- NaSi2N3 (No. 36), sheared by +1.12% between the [100] and [001] axes: PBE+D3(BJ) energy relative to the unstrained cell 0.369 meV/atom, shear stress 0.996 GPa
- TiNbN2 (No. 123), +2% [100] uniaxial strain: rVV10 (remark: doubtful) energy relative to the unstrained cell 3.271 meV/atom
- Zn3S2Te (No. 119), biaxial ε_∥ = -1.5%, (001) plane: SevenNet-0 (machine-learned potential) energy relative to the unstrained cell 2.237 meV/atom, mean in-plane stress, positive in tension -1.042 GPa
- Mo3CrS4Se4 (No. 156), -1.6% [11-20] uniaxial strain: rVV10 energy relative to the unstrained cell 2.751 meV/atom, uniaxial stress, positive in tension -2.826 GPa
- HgClI (No. 115), sheared by +4.5% between the [100] and [001] axes: PET-OMat-S+D3(BJ) (machine-learned potential) energy relative to the unstrained cell 0.550 meV/atom, shear stress 0.192 GPa
- MgScAlO4 (No. 160), biaxial ε_∥ = +1%, (0001) plane: rigid-ion Morse (force field) energy relative to the unstrained cell 1.888 meV/atom, mean in-plane stress, positive in tension 2.772 GPa
- GaB5As6 (No. 25), [001] axis strained by -3%, remaining dimensions unchanged: LDA energy relative to the unstrained cell 10.17 meV/atom, uniaxial stress, positive in tension -7.536 GPa
- HfSnSeS3, 2D sheet, uniaxial ε = -2% along the shortest lattice translation: PBEsol energy relative to the unstrained cell 3.798 meV/atom, uniaxial stress, positive in tension -1.563 N/m